Computed values

Task: estimate the LDA result for MgZnHf2O6 in R3 (remark: doubtful).
Answer: orientationally averaged effective hole mass (harmonic average) 2.250 m_e

Q: What does PBEsol give for Ba4Hf3ZrS12 in P-1 (-1% uniaxial strain parallel to [001])?
A: The orientationally averaged effective hole mass (harmonic average) is 0.343 m_e, the strain energy is 0.966 meV/atom and the tension-positive uniaxial stress is -1.248 GPa.

Task: estimate the LDA result for In2GaYN4 in Pm (-1% uniaxial strain along [001]).
Answer: orientationally averaged effective hole mass (harmonic average) 2.027 m_e

Task: estimate the vdW-DF-C09 result for ZrPtS4 in P2/m (+3% uniaxial strain parallel to [010]).
Answer: orientationally averaged effective hole mass (harmonic average) 0.473 m_e

Q: What does AM05 give for MgZn4O5 in Cm (biaxial ε∥ = +2%, (100) plane)?
A: The orientationally averaged effective hole mass (harmonic average) is 0.573 m_e.

Task: estimate the PBEsol result for AlInGa4P4As2 in Cm (-2% biaxial strain in the (100) plane).
Answer: orientationally averaged effective hole mass (harmonic average) 0.203 m_e, strain energy 9.743 meV/atom and half-trace of the in-plane stress tensor (compression negative) -3.689 GPa

Q: What does PBE give for Li6SbBi in R-3m (biaxial ε∥ = -0.5%, (0001) plane)?
A: The orientationally averaged effective hole mass (harmonic average) is 0.210 m_e, the strain energy is 0.260 meV/atom and the half-trace of the in-plane stress tensor (compression negative) is -0.459 GPa.

Task: estimate the PBEsol result for a free-standing 2D crystal of HgI2 (remark: doubtful).
Answer: orientationally averaged effective hole mass (harmonic average) 0.796 m_e

Task: estimate the LDA result for GaAl2BAs4 in Cm (+2.4% uniaxial strain parallel to [100]).
Answer: orientationally averaged effective hole mass (harmonic average) 0.184 m_e, strain energy 4.589 meV/atom and tension-positive uniaxial stress 3.096 GPa

Q: What does PBE+D3(BJ) give for kesterite MgCu2SnS4?
A: The orientationally averaged effective hole mass (harmonic average) is 0.353 m_e.

Task: estimate the r2SCAN result for K2TaNbO6 in R3m (+2.25% biaxial strain parallel to (0001), zero out-of-plane strain) (remark: doubtful).
Answer: orientationally averaged effective hole mass (harmonic average) 1.695 m_e

Q: What does r2SCAN give for InGa5P3As3 in Cm (-2.25% biaxial strain parallel to (001), zero out-of-plane strain)?
A: The orientationally averaged effective hole mass (harmonic average) is 0.227 m_e, the strain energy is 13.88 meV/atom and the half-trace of the in-plane stress tensor (compression negative) is -4.597 GPa.

Q: What does r2SCAN give for ScAl3N4 in Pm?
A: The orientationally averaged effective hole mass (harmonic average) is 2.944 m_e.

Q: What does PBE give for Y4CdAs4S in R3m (+2% uniaxial strain parallel to [0001])?
A: The orientationally averaged effective hole mass (harmonic average) is 1.762 m_e, the strain energy is 1.535 meV/atom and the tension-positive uniaxial stress is 0.809 GPa.

Q: What does PBE give for Mg2SnSiN4 in Pc (remark: doubtful)?
A: The orientationally averaged effective hole mass (harmonic average) is 1.999 m_e.

Task: estimate the r2SCAN result for Ba2TiSnO6 in P4/mmm (+1.2% uniaxial strain parallel to [001]) (remark: doubtful).
Answer: orientationally averaged effective hole mass (harmonic average) 1.167 m_e

Task: estimate the PBEsol result for Te3MoO12 in P4/m (remark: doubtful).
Answer: orientationally averaged effective hole mass (harmonic average) 1.589 m_e

Task: estimate the vdW-DF-cx result for ScAlN2 in R-3m (+2% biaxial strain parallel to (11-20), zero out-of-plane strain).
Answer: orientationally averaged effective hole mass (harmonic average) 0.486 m_e, strain energy 13.53 meV/atom and half-trace of the in-plane stress tensor (compression negative) 10.52 GPa

Q: What does PBEsol give for InGa6AlN8 in Cm (+3% uniaxial strain parallel to [100])?
A: The orientationally averaged effective hole mass (harmonic average) is 0.498 m_e, the strain energy is 9.426 meV/atom and the tension-positive uniaxial stress is 8.710 GPa.

Q: What does LDA give for Sc2BiAlO6 in P-6m2?
A: The orientationally averaged effective hole mass (harmonic average) is 0.737 m_e.

Task: estimate the PBE result for Si2N2O in Cmc21.
Answer: orientationally averaged effective hole mass (harmonic average) 2.357 m_e

Task: estimate the PBE result for Li2TaSbO6 in R-3.
Answer: orientationally averaged effective hole mass (harmonic average) 2.224 m_e, Voigt–Reuss–Hill shear modulus 103.4 GPa, Young's modulus (Voigt–Reuss–Hill average) 252.2 GPa, elastic stiffness c11 273.6 GPa and elastic stiffness c12 58.43 GPa

Task: estimate the PBEsol result for BaHfTi2O7 in Imma (at p = 4 GPa) (remark: doubtful: the result may have an error that comes from the set-up or the analysis).
Answer: orientationally averaged effective hole mass (harmonic average) 0.670 m_e

Task: estimate the LDA result for Cs2FeGaS4 in C2 (biaxial ε∥ = +3%, (001) plane) (remark: doubtful).
Answer: orientationally averaged effective hole mass (harmonic average) 2.683 m_e